First-principles data

Task: estimate the DFT-PBEsol result for a neutral molybdenum-on-aluminum antisite in Ti2MoAl [Fm-3m] (32-atom simulation cell).
Answer: mean radial shift ⟨Δr⟩ of the defect's first neighbours (negative if inward) -0.084 Å and maximum atomic displacement in the host lattice 0.084 Å

Q: What does DFT-PBEsol give for a neutral vacancy (site 1 of 2) in 4H-Ge (72-atom simulation cell)?
A: The mean radial shift ⟨Δr⟩ of the defect's first neighbours (negative if inward) is -0.425 Å and the maximum atomic displacement in the host lattice is 0.511 Å.

Q: What does DFT-PBE give for a neutral aluminum-site vacancy in In2GaAlAs4 [Pmm2] (32-atom simulation cell)?
A: The mean radial shift ⟨Δr⟩ of the defect's first neighbours (negative if inward) is -0.208 Å and the maximum atomic displacement in the host lattice is 0.230 Å.

Task: estimate the DFT-PBEsol result for a neutral platinum-site vacancy (site 1 of 4) in ZrMoPt4Si6 [Pm] (24-atom simulation cell).
Answer: mean radial shift ⟨Δr⟩ of the defect's first neighbours (negative if inward) -0.009 Å and maximum atomic displacement in the host lattice 0.117 Å

Q: What does DFT (LDA) give for a neutral Y vacancy in YPtCu4 [F-43m] (24-atom cell)?
A: The mean radial shift ⟨Δr⟩ of the defect's first neighbours (negative if inward) is -0.046 Å and the maximum atomic displacement in the host lattice is 0.074 Å.

Q: What does DFT-PBEsol give for a neutral germanium-site vacancy (site 1 of 2) in ordered Sn0.2Ge0.2Si0.6 [R3m] (30-atom simulation cell)?
A: The mean radial shift ⟨Δr⟩ of the defect's first neighbours (negative if inward) is -0.535 Å and the maximum atomic displacement in the host lattice is 1.458 Å.

Q: What does DFT (r2SCAN) give for a neutral gallium-site vacancy in InAl2GaO6 [R3] (40-atom simulation cell)?
A: The mean radial shift ⟨Δr⟩ of the defect's first neighbours (negative if inward) is 0.178 Å and the maximum atomic displacement in the host lattice is 0.275 Å.

Task: estimate the r²SCAN+D3(BJ) result for a neutral indium-site vacancy in β-InSe [P6_3/mmc] (32-atom simulation cell).
Answer: mean radial shift ⟨Δr⟩ of the defect's first neighbours (negative if inward) -0.737 Å and maximum atomic displacement in the host lattice 1.346 Å

Task: estimate the DFT-PBEsol result for a neutral Si vacancy (site 7 of 7) in Si7Ge6Sn [Cm] (42-atom cell) (remark: doubtful: a label or description may not fit the structure that was computed).
Answer: mean radial shift ⟨Δr⟩ of the defect's first neighbours (negative if inward) -0.564 Å and maximum atomic displacement in the host lattice 1.946 Å

Task: estimate the DFT-PBE result for a neutral cesium-site vacancy in CsCu2Br3 [Cmcm] (24-atom simulation cell).
Answer: mean radial shift ⟨Δr⟩ of the defect's first neighbours (negative if inward) 0.035 Å and maximum atomic displacement in the host lattice 0.426 Å

Q: What does DFT-PBE give for a neutral Ru vacancy (next to 1 Ge, 6 Ru and 6 Si) in Ru4GeSi3 [R3] (32-atom cell)?
A: The mean radial shift ⟨Δr⟩ of the defect's first neighbours (negative if inward) is -0.060 Å and the maximum atomic displacement in the host lattice is 0.199 Å.

Q: What does PBE+D3(BJ) give for a neutral titanium-site vacancy in ordered Hf0.5Ti0.5Se2 [P-3m1] (24-atom simulation cell)?
A: The mean radial shift ⟨Δr⟩ of the defect's first neighbours (negative if inward) is -0.017 Å and the maximum atomic displacement in the host lattice is 0.087 Å.

Q: What does DFT-PBEsol give for a neutral silicon-site vacancy in GeSi2O6 [C2] (36-atom simulation cell)?
A: The mean radial shift ⟨Δr⟩ of the defect's first neighbours (negative if inward) is -0.089 Å and the maximum atomic displacement in the host lattice is 0.474 Å.

Task: estimate the DFT (r2SCAN) result for a neutral selenium-site vacancy in zincblende BeSe (32-atom simulation cell).
Answer: mean radial shift ⟨Δr⟩ of the defect's first neighbours (negative if inward) -0.150 Å and maximum atomic displacement in the host lattice 0.150 Å

Task: estimate the DFT-PBEsol result for a neutral cadmium-site vacancy in ordered Cd0.75Zn0.25S [P-43m] (32-atom simulation cell).
Answer: mean radial shift ⟨Δr⟩ of the defect's first neighbours (negative if inward) -0.135 Å and maximum atomic displacement in the host lattice 0.156 Å

Q: What does DFT-PBEsol give for a neutral indium-site vacancy in InGaAl2N4 [P-42m] (32-atom simulation cell)?
A: The mean radial shift ⟨Δr⟩ of the defect's first neighbours (negative if inward) is 0.039 Å and the maximum atomic displacement in the host lattice is 0.046 Å.

Task: estimate the DFT-PBEsol result for a neutral Al vacancy in AlSb [F-43m] (54-atom cell).
Answer: mean radial shift ⟨Δr⟩ of the defect's first neighbours (negative if inward) -0.278 Å and maximum atomic displacement in the host lattice 0.278 Å

Task: estimate the DFT-PBE result for a neutral germanium-site vacancy in A15 Nb3Ge (32-atom simulation cell).
Answer: mean radial shift ⟨Δr⟩ of the defect's first neighbours (negative if inward) 0.023 Å and maximum atomic displacement in the host lattice 0.025 Å

Q: What does DFT (r2SCAN) give for a neutral bismuth-site vacancy in BiCuSeO [P4/nmm] (32-atom simulation cell)?
A: The mean radial shift ⟨Δr⟩ of the defect's first neighbours (negative if inward) is 0.193 Å and the maximum atomic displacement in the host lattice is 0.195 Å.

Q: What does DFT-PBE give for a neutral oxygen-site vacancy (next to 1 Ta and 1 Ti) in Ba2TiTaO6 [P4/mmm] (30-atom simulation cell)?
A: The mean radial shift ⟨Δr⟩ of the defect's first neighbours (negative if inward) is 0.038 Å and the maximum atomic displacement in the host lattice is 0.044 Å.

Task: estimate the DFT-PBEsol result for a neutral aluminum-on-vanadium antisite in Al3V3N8 [P-6] (28-atom simulation cell) (remark: doubtful: a reported test of magnetic order or of stability may not show what is said of it).
Answer: mean radial shift ⟨Δr⟩ of the defect's first neighbours (negative if inward) 0.089 Å and maximum atomic displacement in the host lattice 0.763 Å

Q: What does DFT-PBE give for a neutral gallium-on-phosphorus antisite in GaAlNP [R3m] (28-atom simulation cell)?
A: The mean radial shift ⟨Δr⟩ of the defect's first neighbours (negative if inward) is 0.093 Å and the maximum atomic displacement in the host lattice is 0.204 Å.

Q: What does DFT-PBEsol give for a neutral tin-on-sodium antisite (site 1 of 6) in Na6SnWO8 [P2] (32-atom simulation cell)?
A: The mean radial shift ⟨Δr⟩ of the defect's first neighbours (negative if inward) is -0.049 Å and the maximum atomic displacement in the host lattice is 0.184 Å.

Q: What does DFT-PBEsol give for a neutral Pb-on-Si antisite in PbSiGe2 [R3m] (28-atom cell)?
A: The mean radial shift ⟨Δr⟩ of the defect's first neighbours (negative if inward) is 0.237 Å and the maximum atomic displacement in the host lattice is 0.263 Å.